SnCdAsP [I212121] | r2SCAN+rVV10 | magnetization M 0.00 Bohr magnetons per atom
Ta3LiC4 [Pm-3m] | r2SCAN meta-GGA | magnetization M 0.00 Bohr magnetons per atom
Na2Al2O(BO3)2 [P-3m1] | HSE06 hybrid DFT | magnetization M 0.00 Bohr magnetons per atom
BaTiO3 [P63mc] | r2SCAN meta-GGA | magnetization M 0.00 Bohr magnetons per atom
VRbCl6 [R-3] | r2SCAN+rVV10 | magnetization M 0.00 Bohr magnetons per atom
CdK30O16 [Fmmm] | r2SCAN meta-GGA | magnetization M 0.00 Bohr magnetons per atom
NiTaH [Cmc21] | r2SCAN meta-GGA | magnetization M 0.00 Bohr magnetons per atom
BiAcTe [I4/mmm] | r2SCAN meta-GGA | magnetization M 0.00 Bohr magnetons per atom
ZrAsTe [P4/nmm] | r2SCAN+rVV10 | magnetization M 0.00 Bohr magnetons per atom
CrAuTeSe [R3m] | HSE06 hybrid DFT | magnetization M 0.00 Bohr magnetons per atom
Ti3B2 [P4/mbm] | r2SCAN meta-GGA | magnetization M 0.00 Bohr magnetons per atom
AlMn2H [I-4m2] | r2SCAN meta-GGA | magnetization M 0.00 Bohr magnetons per atom
Na2Li3Hg2Bi5 [I4mm] | r2SCAN meta-GGA | magnetization M 0.00 Bohr magnetons per atom
SnTi3Zn8O16 [Pm] | r2SCAN meta-GGA | magnetization M 0.00 Bohr magnetons per atom
Ba2P [Fm-3m] | r2SCAN meta-GGA | magnetization M 0.00 Bohr magnetons per atom
CuNa2H4 [I4/mmm] | r2SCAN meta-GGA | magnetization M 0.00 Bohr magnetons per atom